Simulation summary

compound  theory  remark  migration barrier of the interstitial N (along [001]) [eV]  migration barrier of the interstitial N (along [1-20]) [eV]
N diffusion along the Σ5(210)[001] STGB in fcc Rh  RPBE  the same calculation in r2SCAN missed its lab check  0.57  0.76